Calculated properties

clean GaN(10-10), reaction NH3(g) → NH2* + H* (dissociative adsorption; NH2 goes to the Ga atom and H to the N atom) at two top atoms that surface each other across a trough (bare Ga and bare N), 1.32 nm² cell | transition-state theory on r²SCAN+rVV10 (remark: this method missed its lab check on barriers) | log10 of the rate constant of crossing the barrier in s⁻¹ (from the adsorbed state, 700 °C): 12.4
Ga₂O₃ (amorphous), O atom (bonded to 3 Ga; 2.55 Å from the defect) at interstitial H (charge -1; as H on metal; nearest metals Ga at 1.6 Å, Ga at 1.7 Å, Ga at 2.5 Å, Ga at 2.6 Å and Ga at 3.2 Å) | LAK on r²SCAN geometries (remark: such values missed their lab check; a learned potential made the glass; usually not the lowest form at this charge) | quadrupole coupling C_Q of ¹⁷O: 5.97 MHz
gas-phase reaction NiCl2(OH2) → NiCl2 + H2O | a collision-limit estimate on r²SCAN-D4//PBE0-D3(BJ) (remark: not checked against measurements) | log10 of an upper bound on the high-pressure rate constant in s⁻¹ (200 °C): 7.7 | log10 of an upper bound on the high-pressure rate constant in s⁻¹ (300 °C): 9.0 | log10 of an upper bound on the high-pressure rate constant in s⁻¹ (400 °C): 10.0
atomic I adsorbed on Si-terminated PtSi(011) (axes b < a < c) | rev-vdW-DF2 (remark: this method missed its lab check on binding energies) | harmonic free energy of adsorption at 10 Pa (200 °C): -1.73 eV | harmonic free energy of adsorption at 10 Pa (300 °C): -1.53 eV | harmonic free energy of adsorption at 10 Pa (400 °C): -1.33 eV
bilayer of a-Al₂O₃ on top of a-InGaZnO₄, O atom (bonded to 1 Ga at 1.87 Å and 2 In at 2.07 to 2.15 Å; 1.3 Å into the amorphous InGaZnO4 from the interface) in a stack | hybrid DFT (HSE06) (remark: one small model of the interface) | intrinsic-atomic-orbital (IAO) charge of O (ground state): -0.83 e
free pair of neutral potassium and bromine atoms, lowest electronic state found, relative to the separate atoms | scalar-relativistic PBE0 (remark: not checked against measurements) | interaction energy (1.8 Å apart): 5.241 eV | interaction energy (2 Å apart): 0.482 eV | interaction energy (2.2 Å apart): -2.032 eV | interaction energy (2.4 Å apart): -3.262 eV
gas-phase dissociation GaMeI → GaI + CH3 | ωB97M-V//ωB97X-D3(BJ) (remark: not checked against measurements) | bond dissociation energy at 0 K: 0.91 eV
lutetium-doped In₂O₃ (Ia-3) containing 9.5×10²⁰ cm⁻³ of substitutional Lu_In (3.12% of that sublattice), periodic array of neutral dopants, site beside 6 O, at the undoped r2SCAN lattice, site symmetry 2, no spin-orbit coupling | HSE06 on r²SCAN geometries (remark: not checked against measurements; another form is close in energy, and other methods may prefer it) | number of free carriers per dopant in the host's bands: 0.00 | computed gap between the doped cell's filled and empty bands (at the sampled k-points): 2.669 eV